First-principles data

Crystal, Space group, Case, Theory, Remark, Result
O interstitial in amorphous In-Ga-Zn-O (In:Ga:Zn = 10:1:1), -, "at a site where it rests at charge 0 as a peroxide ion, with O bonded to In at 2.29 Å, In at 2.37 Å, and O bonded to Zn at 2.07 Å, In at 2.18 Å, In at 2.30 Å, Fermi level at the conduction band minimum, against ½O2", HSE06 (relaxed in HSE06), "a learned potential made the glass; not checked against measurements, and a related check on crystals missed; one site in one model", formation energy (charge 0) 1.11 eV; formation energy (charge -1) 0.45 eV; formation energy (charge -2) -0.25 eV
interstitial O in amorphous In-Zn oxide (In:Zn = 1:1), -, "at a site where it rests at charge 0 as a peroxide ion, with O bonded to Zn at 1.94 Å, In at 2.22 Å, Zn at 2.38 Å, and O bonded to Zn at 1.95 Å, In at 2.28 Å, Zn at 2.47 Å, Fermi level at the conduction band minimum, against ½O2", HSE06 (relaxed in HSE06), "a learned potential made the glass; not checked against measurements, and a related check on crystals missed; one site in one model", formation energy (charge 0) 1.03 eV; formation energy (charge -1) 0.80 eV; formation energy (charge -2) -0.06 eV
SiC adsorbed on Rh(211), -, -, RPBE//rev-vdW-DF2, the same calculation in rev-vdW-DF2 missed its lab check, "formation energy (against CH4(g), SiH4(g) and H2(g)) 0.23 eV"
interstitial Cl in amorphous InGaZnO4 of low density (5.24 g/cm³), -, "at a site where it rests at charge -1 as a chloride ion, with Cl bonded to Zn at 2.40 Å, In at 2.66 Å, Fermi level at the conduction band minimum, against ½Cl2", HSE06, a learned potential made the glass; not checked against measurements; one site in one model, formation energy (charge -1) -1.36 eV
an interstitial O2 molecule in amorphous In-Ga oxide (In:Ga = 1:2), -, "at a site beside a void where it rests at charge 0 as a triplet O2 molecule, with O bonded to no metal, and O bonded to no metal, Fermi level at the conduction band minimum, against O2 gas", HSE06 (relaxed in HSE06), "a learned potential made the glass; not checked against measurements, and a related check on crystals missed; without dispersion; one site in one model", formation energy (charge 0) 1.45 eV; formation energy (charge -1) 0.28 eV
CH3NC(CH2)NCH3 adsorbed on Ru(10-11), -, -, RPBE//rev-vdW-DF2, the same calculation in rev-vdW-DF2 missed its lab check, "formation energy (against CH4(g), NH3(g) and H2(g)) 5.10 eV"
O interstitial in amorphous In-Ga-Zn-O (In:Ga:Zn = 1:2:1), -, "mean over sites, Fermi level at the conduction band minimum, against ½O2", HSE06 (relaxed in HSE06), "a learned potential made the glass; not checked against measurements, and a related check on crystals missed", formation energy (charge 0) 0.93 eV; formation energy (charge -1) 0.25 eV; formation energy (charge -2) -1.40 eV
F interstitial in amorphous In-Ga-Zn-O (In:Ga:Zn = 2:2:1), -, "at a site where it rests at charge -1 as a fluoride ion, with F bonded to Ga at 1.96 Å, Ga at 2.15 Å, Fermi level at the conduction band minimum, against ½F2", HSE06 (relaxed in HSE06), a learned potential made the glass; not checked against measurements; one site in one model, formation energy (charge -1) -2.80 eV
adsorbed Co(PF3)3 on Co/Si-terminated CoSi2(110), -, -, r²SCAN+rVV10//rev-vdW-DF2, the same calculation in rev-vdW-DF2 missed its lab check, "formation energy (against Co(s), HF(g), PH3(g) and H2(g)) -8.54 eV"
Mo* on Mo(110) in the presence of 8.0 preadsorbed O* per nm², -, 1.12 nm² cell, RPBE//rev-vdW-DF2, the same calculation in rev-vdW-DF2 missed its lab check on clean surfaces, formation energy (against Mo(s)) 1.93 eV; change in adsorption energy from the clean surface (positive if weaker) 0.94 eV
adsorbed SiF2N(CH3)2 on Si-terminated C54-TiSi2(111), -, -, rev-vdW-DF2, this method missed its lab check, "formation energy (against CH4(g), NH3(g), SiH4(g), HF(g) and H2(g)) -2.34 eV"
CZr, Fm-3m, V_{C}[0] defect, r2SCAN, not checked against measurements, formation energy (against diamond) 1.14 eV
adsorbed CHCCCHCHC on Ni/Si-terminated NiSi(111), -, -, r²SCAN+rVV10//rev-vdW-DF2, the same calculation in rev-vdW-DF2 missed its lab check, formation energy (against CH4(g) and H2(g)) 8.47 eV
Mo(CH3C(CH2)(CH3)N)((CH3)3CN) adsorbed on Mo/N-terminated β-Mo2N(001), -, -, RPBE//rev-vdW-DF2, the same calculation in rev-vdW-DF2 missed its lab check; the program warned about an electronic state, "formation energy (against Mo(s), CH4(g), NH3(g) and H2(g)) 7.46 eV"
adsorbed CHOH on W(110), -, -, rev-vdW-DF2, "this method missed its lab check; some starts fell apart, so it may be short-lived", "formation energy (against CH4(g), H2O(g) and H2(g)) 0.80 eV"
Cp adsorbed on Co(0001), -, -, RPBE//rev-vdW-DF2, the same calculation in rev-vdW-DF2 missed its lab check, formation energy (against CH4(g) and H2(g)) 6.26 eV
adsorbed SiH2F on Ir(111), -, -, r²SCAN+rVV10//rev-vdW-DF2, the same calculation in rev-vdW-DF2 missed its lab check, "formation energy (against HF(g), SiH4(g) and H2(g)) -2.59 eV"
amorphous gallium zinc oxide (Ga:Zn = 5:1) with self-trapped holes forming a peroxide defect of charge +2, -, "on atoms within a few Å of an O site at the top of the valence band, originally bonded to Ga at 1.86 Å, Zn at 1.96 Å, Zn at 1.97 Å, Ga at 2.14 Å, Fermi level at the conduction band minimum, against the perfect film", HISS, "a learned potential made the glass; not checked against measurements, and a related check on crystals missed; one site in one model", formation energy (charge +2) 5.75 eV
AlClI3 adsorbed on Al/Rh-terminated RhAl(110), -, -, optB88-vdW//rev-vdW-DF2, "the same calculation in rev-vdW-DF2 missed its lab check; some starts fell apart, so it may be short-lived", "formation energy (against Al(s), HCl(g), HI(g) and H2(g)) -6.89 eV"
Mo((CH3)3CN)(N(CH3)2) adsorbed on Si-terminated hexagonal MoSi2(10-11), -, -, RPBE//rev-vdW-DF2, the same calculation in rev-vdW-DF2 missed its lab check, "formation energy (against Mo(s), CH4(g), NH3(g) and H2(g)) 6.62 eV"
N_O in amorphous In-Ga oxide (In:Ga = 1:5), -, "at an O site originally bonded to Ga at 1.87 Å, Ga at 1.89 Å, In at 2.13 Å, Fermi level at the conduction band minimum, against ½N2 and ½O2", HSE06 (relaxed in HSE06), "a learned potential made the glass; not checked against measurements, and a related check on crystals missed; one site in one model", formation energy (charge +1) 5.59 eV; formation energy (charge 0) 4.57 eV; formation energy (charge -1) 3.30 eV
vacant O site near the junction of Si2N2O with the (001) surface of Si, -, "2.3 Å into the amorphous Si2N2O from interface 2, at a site bonded to 2 Si, Fermi level at the VBM of Si, against O2 molecules", r2SCAN, one site in one model; not checked against measurements, formation energy (charge 0) 5.45 eV
CH3C(CH)CH2 adsorbed on N-terminated ε-TaN(10-11), -, -, optB88-vdW//rev-vdW-DF2, the same calculation in rev-vdW-DF2 missed its lab check, formation energy (against CH4(g) and H2(g)) 1.94 eV
CH2C(CH)CH2 adsorbed on Al/Ir-terminated IrAl(110), -, -, r²SCAN+rVV10//rev-vdW-DF2, the same calculation in rev-vdW-DF2 missed its lab check, formation energy (against CH4(g) and H2(g)) 4.44 eV
adsorbed atomic Nb on Si-terminated NbSi2(10-12), -, -, r²SCAN+rVV10//rev-vdW-DF2, the same calculation in rev-vdW-DF2 missed its lab check; the surface itself rearranges, formation energy (against Nb(s)) -0.05 eV
Cu(CF3C(O)CC(CF3)O)(hfac) adsorbed on Cu(111), -, hfac: hexafluoroacetylacetonate, optB88-vdW//rev-vdW-DF2, the same calculation in rev-vdW-DF2 missed its lab check, "formation energy (against Cu(s), H2O(g), CH4(g), HF(g) and H2(g)) 18.52 eV"
SiBrCl2* on Si-terminated TiSi(210) (cell axes b < c < a), -, -, RPBE//rev-vdW-DF2, the same calculation in rev-vdW-DF2 missed its lab check, "formation energy (against HCl(g), SiH4(g), HBr(g) and H2(g)) -2.72 eV"
interstitial O in amorphous In-Zn oxide (In:Zn = 2:1), -, "at a site where it rests at charge 0 as a peroxide ion, with O bonded to Zn at 2.02 Å, In at 2.31 Å, and O bonded to In at 2.12 Å, Zn at 2.15 Å, Zn at 2.16 Å, Fermi level at the conduction band minimum, against ½O2", HSE06, "a learned potential made the glass; not checked against measurements, and a related check on crystals missed; one site in one model", formation energy (charge 0) 0.85 eV; formation energy (charge -2) -0.12 eV
Al(CH3CH(CH2)CH3)Cp adsorbed on Al-terminated Al3Ti(110), -, -, r²SCAN+rVV10//rev-vdW-DF2, "the same calculation in rev-vdW-DF2 missed its lab check; some starts fell apart, so it may be short-lived", "formation energy (against Al(s), CH4(g) and H2(g)) 8.04 eV"
ring-C6 adsorbed on Al-terminated γ-TiAl(110), -, ring-C6: a ring of bare carbon atoms, RPBE//rev-vdW-DF2, the same calculation in rev-vdW-DF2 missed its lab check; the surface itself rearranges, formation energy (against CH4(g) and H2(g)) 11.68 eV
an O vacancy near the interface of Si4O5N2 on Si(001), -, "2.8 Å into the amorphous Si4O5N2 from interface 1, at a site bonded to 2 Si, Fermi level at the VBM of Si, against O2 molecules", HSE06, one site in one model; not checked against measurements, formation energy (charge +2) 6.87 eV; formation energy (charge +1) 6.59 eV
F on O's site in amorphous In2O3, -, "at an O site originally bonded to In at 2.09 Å, In at 2.14 Å, In at 2.17 Å, Fermi level at the conduction band minimum, against ½F2 and ½O2", r2SCAN, a learned potential made the glass; not checked against measurements; one site in one model, formation energy (charge +1) -2.04 eV